DFT results

With DFT-PBEsol, we obtain for Ta2Nb3Mo (No. 38) a near-Fermi-level density of states (DOS, window half-width ≈ 0.4 eV) of 1.161 states/eV per atom and an enthalpy of mixing ΔH_mix from the Cmmm end members Nb5Mo and Ta5Mo of 1.788 meV atom⁻¹.

Calculations on Y6CuSe3S2 (No. 12) with SG4 yield a near-Fermi-level density of states (DOS, window half-width ≈ 0.4 eV) of 0.428 states/eV per atom.

With AM05, we obtain for a neutral vacant tin site (site 2 of 3) in La2Pd3InSn4 (No. 115) (cell size N_atoms = 30) a near-Fermi-level density of states (DOS, window half-width ≈ 0.4 eV) of 0.470 states/eV per atom.

Calculations on a neutral vacant uranium site in UIr2Si2 (No. 139) (cell size N_atoms = 30) with DFT-PBEsol yield a near-Fermi-level density of states (DOS, window half-width ≈ 0.4 eV) of 1.287 states/eV per atom, a spin polarization near the Fermi level of 13.86 %, a net magnetic moment of the simulation cell (spin only) of 3.202 μB and a maximum spin magnetic moment on a single atom of 1.756 μB.